First-principles data

When MgLa3Y2 in P4/mmm (+1.5% uniaxial strain along [110]) is calculated with LDA, the volume is 32 Å³ per atom. We ran PET-OMAD-S (machine-learned potential) on Nb4CN in I-4m2 and found that its bulk elastic modulus is 196 GPa. We ran PBEsol on SrCaW2O8 in I-4 and found that its volume is 14 Å³ per atom. We ran HSE06 on NaAgF6 in R-3m (at 1.5 GPa) and found that its volume is 13 Å³ per atom. When A15 Ta3Au in Pm-3n (+1% biaxial strain in the (001) plane, other dimensions held) is calculated with r2SCAN+SOC, the average DOS within approximately ±0.2 eV of the Fermi level is 1.285 states/eV per atom, the E_strain is 5.638 meV atom⁻¹ and the mean in-plane stress (negative in compression) is 5.056 GPa. We ran SevenNet-0 (machine-learned potential) on Zr2TiMoN4 in I4/mmm and found that its lowest zone-center optical phonon frequency (negative if imaginary) is -32.20 cm-1. When Au2In2BiSb in R3m is calculated with r2SCAN-L, the average DOS within approximately ±0.2 eV of the Fermi level is 0.382 states/eV per atom. When K in Im-3m (+2% biaxial strain in the (001) plane, other dimensions held) is calculated with MACE-MPA-0 (machine-learned potential), the E_strain is 1.675 meV atom⁻¹ and the mean in-plane stress (negative in compression) is 0.167 GPa. We ran r2SCAN on CaMg5As4 in P-3m1 (-1.5% biaxial strain in the (10-10) plane) and found that its volume is 22 Å³ per atom. When YTlSTe in R3m is calculated with PET-MAD-S 1.6 (machine-learned potential), the c44 is 8.68 GPa, the Poisson's ratio (Hill) is 0.289, the longitudinal sound speed in the polycrystalline material is 2.853 km s⁻¹, the vt (polycrystal) is 1.554 km s⁻¹ and the ΘD (elastic) is 164.5 K. When K2CaMgAs2 in P-4m2 is calculated with r2SCAN (remark: without LO-TO splitting), the highest phonon wavenumber at q = 0 (without LO–TO splitting) is 260 cm-1. When CsRbAlInO4 in P2/m is calculated with PBEsol, the bulk elastic modulus is 106 GPa.